Computed values

MnFeIr (space group Cmcm) / r²SCAN / energy of formation -0.21 eV per atom
Ni7Fe22O40 (space group P-1) / r2SCAN+U / Young's modulus 192 GPa
Sc6Os7Al16 (space group Fm-3m) / r²SCAN / shear modulus 86 GPa / Young's modulus 217 GPa
Na2HfS3 (space group C2/m) / HSE06 / width of the voltage window against Na 1.92 V
LaCu3Sb2 (space group Cmcm) / r2SCAN+rVV10 / energy of formation -0.40 eV per atom
SrSnNbN3 (space group P21/c) / r²SCAN / density 5.77 g/cm³ / energy above competing phases -6 meV/atom / cohesive energy 5.20 eV/atom
CoWO4(CO2) (space group C2/m) / r2SCAN+U+rVV10 (remark: the magnetic order is undecided) / largest atomic moment 2.41 μB / magnetisation 0.27 T / size of the spin polarisation at Fermi level 42 % / lead of parallel spins over the best other order 0.0 meV per magnetic atom
Th4Mn2Ni8Be3Si3As4N4 (space group I4/mmm) / r²SCAN / net moment 0.00 μB per atom